| compound | system | method | remark | result |
|---|---|---|---|---|
| HCl precursor or reactant on an unpassivated monoclinic HfO2(001) surface | coverage 0.95 per nm², reacted: split into Cl (on Hf) and H (on O), 1 Cl-H bond opened | r2SCAN+rVV10 | not checked against measurements; the surface is metastable, as it has a lower form | reactive adsorption energy from the gas (negative if exothermic) -3.07 eV |
| HCl adsorbate on a dried a-SiO2 slab with strained, exposed Si and 1.4 free OH groups/nm² | associative (non-dissociative) adsorption at 0.69 nm⁻² | CCSD(T)-corrected RPA+rSE//r2SCAN+rVV10 | not checked against measurements; one small patch, and a learned potential made the glass; the surface is metastable, as it has a lower form | adsorption energy, defined as E(adsorbate/surface) − E(surface) − E(free adsorbate) -0.33 eV |
| bare Ru(0001) surface | MoCl5 adsorbed on a full inhibitor layer of butylphosphonic acid (bound by BuPO3H2 → PC4H10O3* + ½ H2; 5.7 per nm²), surface cell area 1.57 nm², p = 10 Pa | transition-state theory on rev-vdW-DF2//r2SCAN+rVV10 | not checked against measurements; each molecule is taken to wait as the bound ion; the adsorbed precursor is ionized, so this holds only at about one per cell; the reference layer relaxed to a lower form; with estimated vibrations | log10 of the equilibrium fractional coverage by the intact molecule at 400 °C, ignoring reactions -2.0 |
| interstitial O in amorphous InGaZnO4 (cooled at 270 K/ps) | at a site where it rests at charge 0 as a peroxide ion, with O bonded to Zn at 1.94 Å, Zn at 1.98 Å, and O bonded to Zn at 1.93 Å, In at 2.15 Å | HISS | a learned potential made the glass; not checked against measurements, and a related check on crystals missed; one site in one model | (0/2-) thermodynamic transition level below the conduction band edge 1.05 eV; (0/2-) thermodynamic transition level above the valence band edge 2.20 eV |
| Pt(acac)2 adsorbed on Si-terminated PtSi(011) (axes b < a < c) | acac: acetylacetonate | detailed balance with unit sticking on optB88-vdW//rev-vdW-DF2 | the same calculation in rev-vdW-DF2 missed its lab check on binding energies | log10 k_des(200 °C) in s⁻¹ -6.3; log10 k_des(300 °C) in s⁻¹ -2.1; log10 k_des(400 °C) in s⁻¹ 0.8 |
| vacancy-compensated Ti-doped zinc-blende GaN (Ti on 18.8% and vacancies on 6.25% of cation sites) | unstressed, disorder represented by a single Ga36Ti9N48 quasirandom cell | r2SCAN+rVV10 | - | volume per cation site 22.97 Å³ |
| hcp Ru(0001) / D022 Al3Nb(112) junction | stack given from the bottom upwards, 13:3 matched surface cells, coherency strain up to 2%, azimuthal misorientation 21° between successive crystals' close-packed rows | r²SCAN | an idealized interface | interlayer spacing between the lower Ru and the upper Al3Nb 2.25 angstrom; smallest Ru–Al spacing between the lower Ru and the upper Al3Nb 2.46 angstrom; smallest Ru–Nb spacing between the lower Ru and the upper Al3Nb 2.46 angstrom |
| amorphous indium gallium zinc oxide with an atomic ratio of In:Ga:Zn = 4:1:1 | In atom (bonded to 6 O at 2.12 to 2.46 Å), defect-free, melt-quenched sample 2 | r²SCAN | such values missed their lab check, which had only other elements; a learned potential made the glass | ¹¹⁵In quadrupole coupling C_Q (eQV_zz/h) 281 MHz; electric field gradient asymmetry parameter 0.46 |
| Ge(OH)2F-OSiH3 + H3O⁺ acid hydrolysis reaction (aqueous, Ge-O cleavage, SiGe oxide cluster model) | 3 additional explicit water molecules, 1 M etchant, associative mechanism | LC-ωPBE-D3(BJ)/SMD//B3LYP-D4 | this method missed its lab check; the change with temperature is unreliable; probably too high, as the hydronium must stay beside the bond | log10 of the Eyring rate constant per bond (s⁻¹) at 80 °C and 1 M etchant 2.6; log10 of the Eyring rate constant per bond (s⁻¹) at 160 °C and 1 M etchant 2.5 |
| Si | point defect Nb_Si, q = -1, 2 unpaired spins | GGA-PBEsol | from a small supercell, whose images affect the defect strongly | d(Nb–Si) for the 4 closest Si atoms 2.48 angstrom; Nb–Si stretching force constant for the 4 nearest Si neighbors 9.4 eV/Å² |
| gaseous In(OiPr)3⁺ | doublet, cation of: triisopropoxoindium | ωB97X-D3(BJ) | - | Hirshfeld partial charge on indium 0.79 e; least positive Hirshfeld charge on one isopropoxo ligand -0.08 e; most positive Hirshfeld charge on one isopropoxo ligand 0.37 e; Hirshfeld ρs(In) 0.01; lowest Hirshfeld spin population on one isopropoxo ligand 0.00; highest Hirshfeld spin population on one isopropoxo ligand 0.98 |
| YF3(010) facet | reaction Y(Me2amd)2* + F* → Y vacancy + YF(Me2amd)2(g) (Me2amd = N,N'-dimethylacetamidinate) at a top Y atom (originally bonded to 8 F), surface unit cell of 1.66 nm² | HSE06-D3(BJ)//r2SCAN+rVV10 | not checked against measurements; a state may be metastable | E_des of the etch product 4.88 eV |